a-HfO2 with an OH site density of 6.7 sites/nm², reaction C8H18O3P* + H2O → OctPO3H2 + OH* at a full inhibitor layer of octylphosphonic acid (bound by OctPO3H2 + OH* → PC8H17O3* + H* + H2O; 5.0 per nm²), cell footprint 1.19 nm² by optB88-vdW//r2SCAN+rVV10 (remark: r2SCAN+rVV10 missed its lab check on layers' densities and losses; one patch of a glass that a learned potential made; other bonds change too) → reaction energy with the products still adsorbed, referenced to the separated reactants 0.09 eV, overall energy change of reaction from isolated reactants to isolated products 1.97 eV, byproduct desorption energy, E_des 1.88 eV
clean (100)-oriented TiN surface, reaction RuCpEt(CO)2 → Ru(C5H5)Et(CO)* + CO* (RuCpEt(CO)2 = dicarbonyl(cyclopentadienyl)(ethyl)ruthenium) at a full inhibitor layer of butanethiol (bound by BuSH → C4H9S* + ½ H2; 5.6 per nm²), less one molecule per cell,, cell footprint 1.78 nm² by optB88-vdW//r2SCAN+rVV10 (remark: not checked against measurements; the inhibitors move aside, over an unknown barrier; the reference layer relaxed to a lower form) → reaction energy with the products still adsorbed, referenced to the separated reactants 1.57 eV
bare Cu(111), reaction Ru(tmm)(CO)3 → Ru(CO)3* + tmm* (Ru(tmm)(CO)3 = tricarbonyl(trimethylenemethane)ruthenium), 0.88 nm² cell by optB88-vdW//r2SCAN+rVV10 (remark: not checked against measurements) → reaction energy with the products still adsorbed, referenced to the separated reactants -0.95 eV
Si(100)-(2×1), with one H on each dimer atom, carrying the product of MoOCl4 → MoOCl3* + Cl* (opening one of the surface's Si-Si bonds), reaction MoCl3(μ-O)* + H2 → MoHCl2(μ-O)* + HCl, 1.18 nm² cell by r2SCAN+rVV10 (remark: not checked against measurements; the precursor's own reaction is doubtful) → overall energy change of reaction from isolated reactants to isolated products 0.93 eV
amorphous SiO2 with 4.1 OH per nm², reaction O-H* + HfCp(NMe2)3 → O-Hf(C5H5)(NMe2)2* + HNMe2 (HfCp(NMe2)3 = (cyclopentadienyl)tris(dimethylamido)hafnium) at a full inhibitor layer of octylphosphonic acid (bound by OctPO3H2 + OH* → PC8H18O3* + H2O; 4.1 per nm²), less one molecule per cell,, 1.45 nm² cell by rev-vdW-DF2//r2SCAN+rVV10 (remark: not checked against measurements; one patch of a glass that a learned potential made; the reference layer relaxed to a lower form; the slab has a lower form) → reaction energy with the products still adsorbed, referenced to the separated reactants 0.79 eV, overall energy change of reaction from isolated reactants to isolated products 0.10 eV
clean Ru(0001) surface, reaction Ru(tmm)(CO)3 → C7H5O3Ru* + H* (by C-H scission; Ru(tmm)(CO)3 = tricarbonyl(trimethylenemethane)ruthenium) at a full inhibitor layer of CF3C2H4SH (bound by CF3C2H4SH → C3H4SF3* + ½ H2; 5.7 per nm²), less one molecule per cell,, cell footprint 1.57 nm² by optB88-vdW//r2SCAN+rVV10 (remark: not checked against measurements; the inhibitors move aside, over an unknown barrier; the reference layer relaxed to a lower form) → reaction energy with the products still adsorbed, referenced to the separated reactants 1.09 eV